Calculations on V4GaC3 (P63/mmc) with r²SCAN yield a spin polarisation of the current, negative for the minority spin of 0.00 %, a lowest plasma frequency of any direction of 1.40 eV, a highest plasma frequency of any direction of 2.99 eV, a resistivity times mean free path of 22.2 10⁻¹⁶ Ω m², a resistivity times mean free path, along the best axis of 17.3 10⁻¹⁶ Ω m² and a resistivity times mean free path, along the worst axis of 52.3 10⁻¹⁶ Ω m².

With r²SCAN+rVV10, we obtain for PbTaSe2 (P-6m2) a spin polarisation of the current, negative for the minority spin of 0.00 %, a root-mean-square Fermi velocity of 6.29 10⁵ m/s, a lowest plasma frequency of any direction of 2.30 eV, a resistivity times mean free path of 21.8 10⁻¹⁶ Ω m², a resistivity times mean free path, along the best axis of 17.0 10⁻¹⁶ Ω m² and a resistivity times mean free path, along the worst axis of 50.7 10⁻¹⁶ Ω m².

With r²SCAN, we obtain for tetragonal CuPdMg4 (I422) a spin polarisation of the current, negative for the minority spin of 0.00 %, a lowest plasma frequency of any direction of 6.18 eV, a highest plasma frequency of any direction of 6.96 eV, a resistivity times mean free path of 10.7 10⁻¹⁶ Ω m², a resistivity times mean free path, along the best axis of 10.3 10⁻¹⁶ Ω m² and a resistivity times mean free path, along the worst axis of 11.4 10⁻¹⁶ Ω m².

Calculations on Chevrel-phase Mo6NaSe8 with r²SCAN yield a spin polarisation of the current, negative for the minority spin of 0.00 %, a lowest plasma frequency of any direction of 1.08 eV, a highest plasma frequency of any direction of 1.46 eV, a resistivity times mean free path of 48.5 10⁻¹⁶ Ω m², a resistivity times mean free path, along the best axis of 41.6 10⁻¹⁶ Ω m² and a resistivity times mean free path, along the worst axis of 72.8 10⁻¹⁶ Ω m².

With r²SCAN, we obtain for tetragonal W2Si (I4/mcm) a spin polarisation of the current, negative for the minority spin of 0.00 %, a lowest plasma frequency of any direction of 4.86 eV, a highest plasma frequency of any direction of 6.62 eV, a resistivity times mean free path of 9.6 10⁻¹⁶ Ω m², a resistivity times mean free path, along the best axis of 6.7 10⁻¹⁶ Ω m² and a resistivity times mean free path, along the worst axis of 12.3 10⁻¹⁶ Ω m².

Calculations on hexagonal AlSrGe (P-6m2) with r²SCAN yield a spin polarisation of the current, negative for the minority spin of 0.00 %, a lowest plasma frequency of any direction of 3.40 eV, a highest plasma frequency of any direction of 4.36 eV, a resistivity times mean free path of 19.6 10⁻¹⁶ Ω m², a resistivity times mean free path, along the best axis of 17.3 10⁻¹⁶ Ω m² and a resistivity times mean free path, along the worst axis of 26.6 10⁻¹⁶ Ω m².

Calculations on hexagonal Nb3Se4 (P63/m) with r²SCAN yield a spin polarisation of the current, negative for the minority spin of 0.00 %, a lowest plasma frequency of any direction of 0.54 eV, a highest plasma frequency of any direction of 2.80 eV, a resistivity times mean free path of 47.0 10⁻¹⁶ Ω m², a resistivity times mean free path, along the best axis of 17.5 10⁻¹⁶ Ω m² and a resistivity times mean free path, along the worst axis of 296.2 10⁻¹⁶ Ω m².

Calculations on Pd3Au2H (Imm2) with r²SCAN yield a spin polarisation of the current, negative for the minority spin of 0.00 %, a lowest plasma frequency of any direction of 5.16 eV, a highest plasma frequency of any direction of 6.24 eV, a resistivity times mean free path of 12.4 10⁻¹⁶ Ω m², a resistivity times mean free path, along the best axis of 9.8 10⁻¹⁶ Ω m² and a resistivity times mean free path, along the worst axis of 14.6 10⁻¹⁶ Ω m².